Computed values

1T-TaSe2, (0001)-plane biaxial strain: -4.5% by DFT (LDA) -> lowest optical phonon at the zone centre (negative if imaginary) 159.2 cm⁻¹
Cu3Au3Sn2 [#38] by PET-OMat-S (machine-learned potential) -> lowest optical phonon at the zone centre (negative if imaginary) 20.53 cm⁻¹
W2Mo5CrN8 [#6], -2% uniaxial strain parallel to [010] by DFT-PBEsol -> volume 10 Å³/atom
HfZr2NbO8 [#115] by optB88-vdW -> calculated band gap 0.0 eV